Calculated properties

crystal & symmetry & case & functional & result \\
\hline
Sn$_4$SiCGe$_4$ & P1 & biaxially strained by +1% in the (001) plane, cell otherwise fixed & DFT (PBEsol) & total energy per atom referenced to zero strain 2.125 meV atom⁻¹; direction-averaged in-plane stress σ$_{ip}$ (positive for tension) 1.581 GPa \\
YSc$_2$Pd$_3$ & P4/mmm & -0.8% (001) biaxial strain & PET-MAD-S 1.6 (machine-learned potential) & total energy per atom referenced to zero strain 1.108 meV atom⁻¹; direction-averaged in-plane stress σ$_{ip}$ (positive for tension) -1.169 GPa \\
CaGe$_4$O$_9$ & C2 & biaxially strained by +1% in the (010) plane, cell otherwise fixed & r2SCAN meta-GGA & total energy per atom referenced to zero strain 1.953 meV atom⁻¹; direction-averaged in-plane stress σ$_{ip}$ (positive for tension) 3.104 GPa \\
C$_8$H$_8$BrNO$_2$ & P2$_1$ & [100], [010] shear strain component = +2.25% & r2SCAN+D3(BJ) & total energy per atom referenced to zero strain 0.100 meV atom⁻¹; shearing stress 0.125 GPa \\
ScTiPd$_6$ & P4/mmm & +2% (001) biaxial strain & PET-OMat-S (machine-learned potential) & total energy per atom referenced to zero strain 7.082 meV atom⁻¹; direction-averaged in-plane stress σ$_{ip}$ (positive for tension) 3.451 GPa \\
Rh$_3$NiGa$_2$ & P$\bar{3}$m1 & -2% [1$\bar{1}$00] uniaxial strain & MACE-MPA-0 (machine-learned potential) & total energy per atom referenced to zero strain 2.778 meV atom⁻¹; longitudinal stress in uniaxial tension (+) or compression (−) -3.488 GPa \\
CaMg$_5$Se$_6$ & C2/m & +0.8% (100) biaxial strain & PET-MAD-S 1.6 (machine-learned potential) & total energy per atom referenced to zero strain 1.064 meV atom⁻¹; direction-averaged in-plane stress σ$_{ip}$ (positive for tension) 1.001 GPa \\
cadmium silicon phosphide chalcopyrite & - & -0.75% (001) biaxial strain & MACE-MPA-0 (machine-learned potential) & total energy per atom referenced to zero strain 0.759 meV atom⁻¹; direction-averaged in-plane stress σ$_{ip}$ (positive for tension) -0.745 GPa \\